| formula | system | method | remark | highest-frequency Γ mode without LO–TO splitting [cm^-1] |
|---|---|---|---|---|
| hexagonal close-packed Rh | P = 4.5 GPa | GFN1-xTB (tight binding) | without LO-TO splitting | 195 |